Calculated properties

## non-crystalline In-Zn oxide of metal composition In:Zn = 1:5, O atom (neighbours Zn at 1.96 Å (which has 4 O), In at 2.09 Å (5 O), Zn at 2.12 Å (5 O), In at 2.19 Å (4 O); 3.59 Å from the defect) at an O vacancy holding one H (charge 0; as H on metal; the missing O was bonded to 3 In; nearest metals In at 2.1 Å, In at 2.2 Å, In at 2.8 Å, In at 3.5 Å and Zn at 3.6 Å)
LAK on r²SCAN geometries results
remark: a learned potential made the glass; it may ionize in a larger cell; this form is never the stable one in HSE06
net s spin on the atom (in its PAW sphere): 0.005 electrons
net p spin on the atom (in its PAW sphere): 0.052 electrons

## non-crystalline In-Ga oxide of metal composition In:Ga = 3:1, Ga atom (neighbours O at 1.78, 1.83 and 1.87 Å; nearest metal Ga at 3.00 Å; 1.4 Å from the defect) with the most spin in its sphere at an O vacancy with one H 3.9 Å away (charge 0; as H on metal; the missing O was bonded to 1 In and 2 Ga; the metals nearest to the vacant site are Ga at 1.4 Å, In at 2.2 Å, In at 2.5 Å, In at 2.6 Å and In at 3.6 Å)
HSE06 on r²SCAN geometries results
remark: a learned potential made the glass; this form is never the stable one in HSE06
net s spin on the atom (in its PAW sphere): 0.061 electrons
net p spin on the atom (in its PAW sphere): 0.096 electrons
net d spin on the atom (in its PAW sphere): 0.014 electrons